- InTe (space group #187), freestanding sheet, 1L: LDA ionization energy 5.5 eV
- ordered ZnS<sub>0.5</sub>Se<sub>0.5</sub>(11-20) (space group #160), film thickness 5.9 Å: rev-vdW-DF2 ionization energy 6.0 eV
- WS<sub>2</sub>, freestanding sheet: HSE06@PBE ionization energy 5.9 eV
- Nb<sub>2</sub>SeS<sub>3</sub>Br<sub>4</sub> (space group #8), freestanding sheet, 2-layer: r2SCAN+D3(BJ) ionization energy 5.8 eV